GGA-PBEsol gives the (112̄0) facet of AsBaGe [P6̄m2, no. 187] (13.7 Å thin film) an E_vac − E_F of 3.30 eV.

r²SCAN predicts that Ag₂O₄SiZn [I4̄, no. 82] has a unit cell dimension a of 4.997 angstrom and a length of lattice vector c of 8.292 angstrom.